First-principles data

crystal & symmetry & case & theory & remark & result & experiment \\
\hline
Se2 Sn1(001) slab & Fd$\bar{3}$m, #227 & 5.5 Å slab & r2SCAN & - & electron affinity 4.9 eV & Se2 Sn1 (P-3m1): electron affinity 5.18 eV (n-type) \\
In1 O3 Sc1 & R3c, #161 & - & MACE-MPA-0 (machine-learned potential) & - & elastic constant C44 70.87 GPa; Poisson's ratio (Hill average) 0.308; longitudinal speed of sound in a polycrystal 6.857 km/s; transverse speed of sound in a polycrystal 3.614 km/s; elastic Debye temperature 516.6 K & - \\
BiScSe2Te & R3m & - & optB88-vdW & - & formation energy -0.9 eV/atom & - \\
ordered Pd$_{3}$Zn$_{0.5}$Hg$_{0.5}$ & P$\bar{6}$m2, #187 & neutral zinc-on-palladium antisite (site 2 of 2), 24-atom simulation cell & r2SCAN & doubtful & density of states within about 0.4 eV of the Fermi level 0.624 states/eV per atom & - \\
Al1 As5 Ga3 In1 & Cm, #8 & neutral aluminum-on-gallium antisite (site 2 of 3), 30-atom simulation cell & PBE & - & mean outward shift of the defect site's first shell of neighbours -0.008 Å; largest shift of a host atom 0.009 Å & - \\
C54-TiSi$_{2}$ & - & silicon-site antimony, 25% Sb doping, +2.4% biaxial strain in the (001) plane & r2SCAN & - & density of states within about 0.4 eV of the Fermi level 0.357 states/eV per atom & - \\
As6 Ga5 In1(010) slab & Cm, #8 & 12.4 Å slab & PET-MAD-S 1.6+D3(BJ) (machine-learned potential) & - & surface energy 0.8 J/m2 & - \\
Hf1 S1 Te1 & P3m1, #156 & sulfur-site arsenic, 1 of 9 replaced & LDA & doubtful: it includes the strain energy of another functional's geometry & substitution energy 1.9 eV & - \\